Calculated properties

monoclinic HfO$_2$ [#14], Lu replacing Hf adjacent to Nb replacing Hf, charge +1, spin 1/2, about C1 symmetry, nucleus: Lu with 7 O at 2.15 to 2.33 Å, part of the defect, 2.33 Å from the atom with the most spin by HSE06 → net spin within the atom's Voronoi cell -0.003 electrons, spin-up minus spin-down s occupation in the atom's PAW sphere -0.001 electrons, atomic p spin population ρ$_p$ (PAW sphere) -0.001 electrons, atomic d spin population ρ$_d$ (PAW sphere) -0.006 electrons, f-orbital spin population in the atom's PAW sphere 0.002 electrons
ordered Hf$_{0.5}$Zr$_{0.5}$O$_2$ [#7], C replacing O adjacent to C replacing O, polar orthorhombic phase, Hf and Zr in alternate (001) planes, charge -1, spin 1/2, on the O site with 2 Hf and 2 Zr at a mean 2.19 Å and the O site with 2 Hf and 2 Zr at a mean 2.19 Å, about C1 symmetry, nucleus: Hf with 6 O at 2.04 to 2.28 Å and 1 C at 2.48 Å, 3.55 Å from the atom with the most spin, mean of 2 alike by DD-PBE0 on HSE06 geometries (remark: this charge is never the stable one) → net spin within the atom's Voronoi cell 0.066 electrons